Calculated properties

formula & space group & case & theory & remark & result \\
\hline
Al1 N1 Ti2 & P6$_{3}$/mmc, No. 194 & MAX-phase structure, in tension along [0001], other stresses relaxed & RPBE & - & true tensile stress (at 1% tensile strain) 2.33 GPa; true tensile stress (at 2.5% tensile strain) 5.74 GPa; true tensile stress (at 5% tensile strain) 11.1 GPa; true tensile stress (at 7.5% tensile strain) 15.9 GPa; true tensile stress (at 10% tensile strain) 19.7 GPa; true tensile stress (at 12.5% tensile strain) 22.9 GPa \\
SiH$_{2}$I$_{2}$* scission to SiHI$_{2}$* + H* on Si-terminated PtSi (011) (axis convention b < a < c) precovered by 6.3 I nm⁻² & - & 1.58 nm² cell & rev-vdW-DF2 & - & Si-H distance in the transition state (breaking bond) 2.07 Å; magnitude of the transition state's imaginary frequency (rigid slab) 221 cm-1; net Bader charge on the adsorbate in the transition state 0.13 e; zero-point correction to the forward barrier -0.08 eV \\
non-defective Hf-O bond near the HfO$_{2}$-on-Ge(001) interface & - & 1.8 Å into the amorphous HfO2 from interface 1, the upper (001) face of Ge against HfO2, total charge 0, reaction: among the atoms of Hf-O + H2O, a step that breaks Ge-Ge, O-Hf, O-Hf, Hf-O and O-H and forms Ge-O, Hf-O, Hf-O and O-H & r²SCAN & one path at one site in one model; a more direct path may be much lower; an end point may not be fully relaxed; not checked against measurements & reverse barrier 2.38 eV \\
amorphous In-Zn oxide (In:Zn = 5:1) & - & O atom (bonded to 2 In and 2 Zn; 3.42 Å from the defect) at an O vacancy holding two H (charge 0; as two H on metals; the missing O was bonded to 2 In and 1 Zn; nearest metals Zn at 1.9 Å, In at 2.2 Å, In at 2.4 Å, Zn at 3.2 Å and In at 3.4 Å) & LAK on r2SCAN geometries & such values missed their lab check; a learned potential made the glass; the structure isn't a minimum in HSE06 & quadrupole coupling C_Q of ¹⁷O 3.30 MHz \\
HfSiO4 & I41/amd & Si on Hf's site next to a vacancy of O, charge +1, spin 1/2, about Cs symmetry, nucleus: O with 1 Si at 1.62 Å and 2 Hf at 2.12 to 2.28 Å, 1.62 Å from the atom with the most spin, mean of 2 alike & HSE06 & this charge is never the stable one & isotropic ¹⁷O hyperfine coupling a -34.0 MHz; axial ¹⁷O hyperfine coupling b (A∥ = a + 2b) -9.39 MHz; quadrupole coupling eQVzz/h of ¹⁷O -3.08 MHz; field-gradient asymmetry η 0.74; net spin on the atom (in its Voronoi cell) 0.055 electrons; net s spin on the atom (in its PAW sphere) 0.004 electrons \\
amorphous 2:3:1 indium-gallium-zinc oxide & - & O atom (neighbours Ga at 1.86 Å (which has 4 O), Zn at 1.88 Å (4 O), In at 2.10 Å (6 O)), defect-free, quenched sample 8, 1 eV broadening, energy scale calibrated to ZnO's measured peak & LAK with a full core hole on r2SCAN geometries & not checked against measurements; a learned potential made the glass & peak cross-section of the O K-edge absorption (1st of 2 peaks) 1.08 Mb; peak cross-section of the O K-edge absorption (2nd of 2 peaks) 0.68 Mb \\
zinc blende GaAs & F$\bar{4}$3m, No. 216 & nitrogen substitutional on arsenic neighboring a sulfur substitutional on arsenic (N$_{As}$–S$_{As}$), charge 0, spin 1/2, about Cs symmetry, nucleus: S with 4 Ga at 2.42 to 2.72 Å, part of the defect, 2.72 Å from the atom with the most spin & r2SCAN on HSE06 geometries & this charge is never the stable one; probably depends on the cell's size & quadrupole coupling eQVzz/h of ³³S 7.49 MHz; net spin on the atom (in its Voronoi cell) 0.052 electrons \\
gaseous H2S & - & name: hydrogen sulfide & binary-encounter-Bethe (BEB) theory on G0W0 levels//ωB97X-D3(BJ) & not checked against measurements & electron-impact ionization rate coefficient (Maxwellian electrons, kT = 2 eV) 1.4e-16 m³/s; electron-impact ionization rate coefficient (Maxwellian electrons, kT = 3 eV) 1.1e-15 m³/s; electron-impact ionization rate coefficient (Maxwellian electrons, kT = 5 eV) 7.3e-15 m³/s; electron-impact ionization rate coefficient (Maxwellian electrons, kT = 10 eV) 3.6e-14 m³/s \\
Nb & Im$\bar{3}$m, No. 229 & Zn_Nb at the 1/2⟨111⟩ screw dislocation, Burgers vector 1/2⟨111⟩, line along ⟨111⟩, one defect per 8.5 Å of line & r2SCAN on PBEsol geometries & this method missed its lab check in other metals & binding energy to the dislocation (positive if they attract) 0.12 eV \\
GaAl3P4 & P-43m & Ag on Al's site, an ordered alloy & r2SCAN with HSE06 band edges & less sure for a partly filled d or f shell; may be too deep & transition level above valence band (+1/0) 0.29 eV; transition level below conduction band (+1/0) 2.01 eV \\
0.25 ML O(fcc)/Ir(111)-(2×2) & - & surface Ir atom (bonded to 9 Ir, and to O and C of the adsorbate; 1.2 Å below the adsorbate-free surface's top heavy atom) beside intact adsorbed Co(CO)3(NO), coverage 0.98 per nm² & RPBE ΔSCF on r2SCAN+rVV10 geometries & its lab check passed, but had no case like this; partly dissociated, with a bond stretched by over 18%; at best metastable, as a reacted form is lower & core-level Ir 4f7/2 binding energy (from the Fermi level, calibrated to one measured line) 60.39 eV; core-level Ir 4f7/2 binding-energy shift (relative to the substrate's own line) -0.42 eV \\
ordered Mg$_{0.5}$Zn$_{0.5}$Se & P-4m2 & potassium substitutional on zinc, alloy with an ordered atomic arrangement & r2SCAN+rVV10 with HSE06 band edges + a polaron self-interaction correction & such peaks were too low in GaN; this method missed its lab check on levels & emission peak if radiative (electron capture at charge 0) 1.62 eV \\